bare TiN(100) surface, inhibitor layer of butylsilane (bound by SiH3(nBu) → SiC4H11* + ½ H2), 1.78 nm² supercell
functional: RPBE//r²SCAN+rVV10
remark: r2SCAN+rVV10 missed its lab check on layers' densities and losses
reaction energy per added molecule (from 0 to 0.6 per nm²): 0.51 eV
reaction energy per added molecule (from 0.6 to 1.1 per nm²): 0.68 eV
reaction energy per added molecule (from 1.1 to 1.7 per nm²): 0.55 eV
reaction energy per added molecule (from 1.7 to 2.2 per nm²): 0.94 eV

HfN (Fm-3m, #225), Ag diffusing by the vacancy mechanism, on the N sublattice, in a pair with one N vacancy
functional: PBEsol on r²SCAN geometries
remark: the same calculation in r2SCAN missed its lab check
activation energy of diffusion at a fixed vacancy concentration: 3.20 eV

gaseous ZnCl2(SMe2), name: dichloro(dimethyl sulfide)zinc
functional: PBE0-D3(BJ)//ωB97X-D3(BJ)
remark: not checked against measurements
vertical ionization energy: 9.58 eV
adiabatic ionization energy (the cation is in loosely held pieces): 8.83 eV
adiabatic electron affinity: 0.64 eV
anion vertical detachment energy: 1.85 eV

low-density amorphous structure of InGaZnO4 at 5.53 grams per cubic centimetre, Ga atom (bonded to 4 O at 1.82 to 1.91 Å), defect-free, melt-quenched sample 2
functional: LAK on r²SCAN geometries
remark: such values missed their lab check; a learned potential made the glass
quadrupole coupling C_Q of ⁷¹Ga: -16.6 MHz

W (Im-3m, #229), freestanding (110) thin film (t = 0.67 nm), slab of 3 atomic layers, ordered Cl adlayer (7 atoms/nm²) on the top surface, 300 K, transport along [1-1-1]
functional: PBEsol on rescaled r²SCAN geometries
remark: not checked against measurements; the adsorbed atoms are so close that they probably repel and overlap
ballistic conductance per width: 9.30 G₀/nm
ballistic conductance per cross-sectional area: 1.08 ×10¹⁵ S/m²
ratio to the bulk's ballistic conductance per area: 1.13
ratio to the bulk's conductivity (at the same constant relaxation time): 0.673
ratio to the clean film's ballistic conductance (along the same crystal direction): 0.724

methyl-terminated OSG (SiCOH) with Me/Si ≈ 0.67 (Si27C18O45H54 cell), one HF molecule, closest guest–host pair H···H at 1.87 Å, in one cell's bottleneck centred 2.19 Å from the nearest atom of the glass without the guest
functional: r²SCAN on r²SCAN+rVV10 geometries
remark: not checked against measurements; the glass is a bond-switching model; a lower path may be missing
barrier to permeation (highest point of the easiest path through the glass, relative to the free gas): -0.12 eV
barrier to diffusion (highest point of the easiest path through the glass, relative to the lowest site): 0.33 eV

Si0.5Ge0.5(100)-(2×1), with one H on each dimer atom, PCl3 adsorbed, 1.22 nm² cell
functional: rev-vdW-DF2//r²SCAN+rVV10
remark: not checked against measurements; one random arrangement of the alloy
molecular adsorption energy (negative if bound): -0.32 eV

tetragonal P42/nmc ZrO2 with Sc and Ta substituting 12.5% and 12.5% of the cations, respectively, no applied stress, one SQS realization with cell contents Zr24Sc4Ta4O64
functional: r2SCAN meta-GGA
remark: not checked against measurements; the tetragonal cell is distorted, and is tetragonal only on average
shortest edge of the pseudocubic cell: 5.075 Å
middle edge of the pseudocubic cell: 5.083 Å
longest edge of the pseudocubic cell: 5.265 Å

hexagonal GaN, defect pair of the Ga self-interstitial and an As substitutional on N, charge +1, atom: As with 5 Ga at 2.30 to 2.43 Å, part of the defect
functional: r2SCAN meta-GGA
Bader charge of As (ground state): -1.01 e

amorphous Ta2O5 between TiN(001) electrodes, model's only O atom bonded to four Ta in the amorphous Ta2O5 in a stack
functional: PBEsol on r²SCAN geometries
remark: atoms' shifts narrowly missed their lab check; one small model of the interface; the shift's zero is unsure by a few tenths of an eV
initial-state O 1s binding-energy shift (relative to the mean line 3 to 5.5 Å from the metal in the amorphous Ta2O5): 0.31 eV

amorphous Ga2O3, O atom (bonded to 3 Ga at 1.83 to 2.04 Å), defect-free, quenched sample 3
functional: HSE06 on r²SCAN geometries
remark: such values missed their lab check; a learned potential made the glass
quadrupole coupling C_Q of ¹⁷O: 6.10 MHz

hydroxyl-terminated α-Al2O3(0001) at a bridging OH coverage of 15.3 nm⁻², F atom (bonded to C; one of 3 alike) of intact adsorbed CF3COOH, coverage = 0.73/nm2
functional: r²SCAN+rVV10
remark: partly dissociated, with a bond stretched by over 18%
bond length F-C: 1.34 Å
height above the adsorbate-free surface's top heavy atom: 5.1 Å

bare C54-phase TiSi2(001), surface Ti atom (bonded to H and 8 Si, and to C and In of the adsorbate; level with the adsorbate-free surface's top heavy atom) beside reacted InMe3 (split into C2H6In (on Si and Ti) and CH3 (on Si)), coverage = 0.64/nm2
functional: r²SCAN ΔSCF on r²SCAN+rVV10 geometries
remark: its lab check passed, but had no case like this; the thin slab distorts; the surface is metastable, as it has a lower form; other products may be lower
core-level Ti 2p3/2 binding-energy shift (relative to the substrate's own line): 0.68 eV
initial-state part of the Ti 2p3/2 shift (relative to the substrate's own line): 1.07 eV
final-state (screening) part of the Ti 2p3/2 shift (relative to the substrate's own line): -0.39 eV

diamond cubic Si, defect pair of substitutional Au and substitutional Al, charge +1, spin 1/2, about Cs symmetry, nucleus: Si with 4 Si at 2.35 to 2.36 Å, 3.74 Å from the atom with the most spin, mean of 2 alike
functional: PBEsol on HSE06 geometries
remark: the isotropic part lacks core polarization
isotropic ²⁹Si hyperfine coupling a: -11.6 MHz
axial ²⁹Si hyperfine coupling b (A∥ = a + 2b): -3.79 MHz

acetylacetone (enol) adsorbed on hydroxylated wurtzite ZnO(0001), with 5.6 bridging OH per nm², coverage 0.92 per nm², intact
functional: HSE06-D3//r²SCAN+rVV10
remark: not checked against measurements; the slab has an unscreened polarization field; at best metastable, as a reacted form is lower in r2SCAN+rVV10; a bond of the surface opens
adsorption energy (negative if bound): -1.55 eV

the reaction SiCH3* → CH3* + Si* on Si-terminated NbSi2(10-12)
functional: optB88-vdW//rev-vdW-DF2
remark: not checked against measurements
reaction energy (each species adsorbed separately): 0.18 eV